Relaxed structures from a DFT study of CHC adsorbed on Rh(100)

They can include metastable forms and reference structures, such as a clean host or a free molecule. Learned potentials proposed many of the starting structures, and made any amorphous part.

A slab (C2HRh80), relaxed in rev-vdW-DF2 with the first 48 atoms held:
83
Lattice="10.7803 0 0 0 10.7803 0 0 0 22.5" pbc="T T F"
Rh 0 0 6
Rh 2.695 0 6
Rh 5.39 0 6
Rh 8.085 0 6
Rh 0 2.695 6
Rh 2.695 2.695 6
Rh 5.39 2.695 6
Rh 8.085 2.695 6
Rh 0 5.39 6
Rh 2.695 5.39 6
Rh 5.39 5.39 6
Rh 8.085 5.39 6
Rh 0 8.085 6
Rh 2.695 8.085 6
Rh 5.39 8.085 6
Rh 8.085 8.085 6
Rh 1.347 1.347 7.906
Rh 4.043 1.347 7.906
Rh 6.738 1.347 7.906
Rh 9.433 1.347 7.906
Rh 1.347 4.043 7.906
Rh 4.043 4.043 7.906
Rh 6.738 4.043 7.906
Rh 9.433 4.043 7.906
Rh 1.347 6.738 7.906
Rh 4.043 6.738 7.906
Rh 6.738 6.738 7.906
Rh 9.433 6.738 7.906
Rh 1.347 9.433 7.906
Rh 4.043 9.433 7.906
Rh 6.738 9.433 7.906
Rh 9.433 9.433 7.906
Rh 0 0 9.811
Rh 2.695 0 9.811
Rh 5.39 0 9.811
Rh 8.085 0 9.811
Rh 0 2.695 9.811
Rh 2.695 2.695 9.811
Rh 5.39 2.695 9.811
Rh 8.085 2.695 9.811
Rh 0 5.39 9.811
Rh 2.695 5.39 9.811
Rh 5.39 5.39 9.811
Rh 8.085 5.39 9.811
Rh 0 8.085 9.811
Rh 2.695 8.085 9.811
Rh 5.39 8.085 9.811
Rh 8.085 8.085 9.811
Rh 1.348 1.349 11.734
Rh 4.049 1.344 11.734
Rh 6.741 1.343 11.72
Rh 9.431 1.348 11.732
Rh 1.331 4.043 11.73
Rh 4.037 4.043 11.713
Rh 6.739 4.043 11.73
Rh 9.426 4.043 11.736
Rh 1.348 6.736 11.734
Rh 4.049 6.741 11.734
Rh 6.741 6.742 11.72
Rh 9.431 6.737 11.732
Rh 1.351 9.433 11.737
Rh 4.041 9.433 11.744
Rh 6.736 9.433 11.731
Rh 9.433 9.433 11.726
Rh 2.69 0.005 13.554
Rh 8.082 0 13.553
Rh 10.777 -0.001 13.554
Rh 5.405 2.684 13.638
Rh 8.081 2.685 13.552
Rh 10.758 2.689 13.552
Rh 5.405 5.401 13.638
Rh 8.081 5.4 13.552
Rh 10.758 5.397 13.552
Rh 2.69 8.081 13.554
Rh 5.398 8.088 13.553
Rh 8.082 8.085 13.553
Rh 10.777 8.086 13.554
Rh 5.398 10.778 13.553
Rh 2.649 2.689 13.65
Rh 2.649 5.397 13.65
C 4.278 4.043 14.588
C 3.04 4.043 15.174
H 2.648 4.043 16.191
